formula; symmetry; system; theory; remark; ionization potential [eV]
monoclinic ZrPtSSe₃; Cm, monoclinic; nanosheet, 2 monolayers; r²SCAN+rVV10; doubtful; 5.40
monoclinic SrH₂PbO₂Br₂; Cm, monoclinic; (010) surface plane, d_slab = 4.0 Å; r2SCAN; -; 6.00